Computed values

Compound & Symmetry & Method & Mean atomic volume [Å³/atom] \\
\hline
ScIn2SiS2 & C2/c & PET-OMat-S (machine-learned potential) & 22.4 \\
Hf1 Te6 Ti2 & #163 & BEEF-vdW & 29.6 \\